OFR2 gives Si3Ge2Sn in I-4m2 a ΔEf of 0.07 eV atom⁻¹.
LDA gives NbVPt8 in Cmmm (remark: doubtful: it includes the strain energy of another functional's geometry) a ΔEf of -0.32 eV atom⁻¹.
LDA predicts that ZnMnGe in No. 129 (remark: not the ground state; doubtful: it includes the strain energy of another functional's geometry) has a ΔEf of 0.07 eV atom⁻¹.
BEEF-vdW gives CaMgAu2Si in I-4m2 a ΔEf of -0.46 eV atom⁻¹.
PET-OMat-S (machine-learned potential) gives Sr2H3Br in P-3m1 a ΔEf of -1.02 eV atom⁻¹.
rev-vdW-DF2 gives La2Cd in No. 63 a ΔEf of -0.23 eV atom⁻¹.
r2SCAN+rVV10+SOC gives ordered Al1.5In0.5S3 in No. 146 a ΔEf of -1.17 eV atom⁻¹.
LDA predicts that IrTiSi2 in No. 31 (remark: doubtful: it includes the strain energy of another functional's geometry) has a ΔEf of -0.65 eV atom⁻¹.
r2SCAN gives Ba2HfSe4 in I4/mmm a ΔEf of -2.04 eV atom⁻¹.
rev-vdW-DF2 gives PbZn2SiSbP3 in No. 1 (remark: doubtful: it includes the strain energy of another functional's geometry) a ΔEf of -0.04 eV atom⁻¹.
PET-OMat-S (machine-learned potential) gives NiRhCa2Ge2 in No. 115 a ΔEf of -0.61 eV atom⁻¹.
r2SCAN predicts that IrScMgGe in No. 216 has a ΔEf of -0.59 eV atom⁻¹.
TM predicts that GaTi2Hf in No. 123 has a ΔEf of -0.32 eV atom⁻¹.
SOGGA predicts that Sn2CrTiO8 in No. 71 has a ΔEf of -2.06 eV atom⁻¹.
PBEsol gives Th2ZnMgN4 in No. 25 a ΔEf of -1.16 eV atom⁻¹.
LDA gives ZrHf2N2 in No. 160 (remark: doubtful: it includes the strain energy of another functional's geometry) a ΔEf of -1.71 eV atom⁻¹.
LDA gives SrZnO2 in R-3m a ΔEf of -2.27 eV atom⁻¹.
r2SCAN+SOC predicts that CuMoHf2 in No. 123 has a ΔEf of -0.13 eV atom⁻¹.
MACE-MPA-0 (machine-learned potential) gives AlInPSb in No. 160 a ΔEf of -0.18 eV atom⁻¹.
mBEEF predicts that SnAl4 in No. 87 has a ΔEf of 0.12 eV atom⁻¹.
r2SCAN+SOC gives Ti3AlCN in P-3m1 a ΔEf of -1.22 eV atom⁻¹.
PET-OMat-S (machine-learned potential) gives Ta4Nb2Mo in Cmmm a ΔEf of 0.06 eV atom⁻¹.
HSE06 predicts that AgCo3NbTa in No. 160 has a ΔEf of 0.62 eV atom⁻¹.
PET-MAD-S 1.6 (machine-learned potential) gives ZrCaN2 in No. 129 a ΔEf of -1.60 eV atom⁻¹.